First-principles data

Q: What does RPBE give for Ag replacing Ti at the (113) twin boundary of C54-type TiSi₂ (1.4 nm⁻² solute, setting a < b < c) (remark: not checked against measurements)?
A: The minimum E_seg with respect to an equivalent bulk TiSi₂ site (negative if bound) is -1.44 eV.